DFT results

Formula, Space group, Method, Remark, Energy of mixing from Sr4Ti4O11 and Sr4Hf4O11 in the Pmm2 structure [meV/atom]
Sr4HfTi3O11, Pm, HSE06 hybrid DFT, doubtful: it includes the strain energy of another functional's geometry, -3.433
Sr4Hf2Ti2O11, Pm, HSE06 hybrid DFT, doubtful: it includes the strain energy of another functional's geometry, 12.08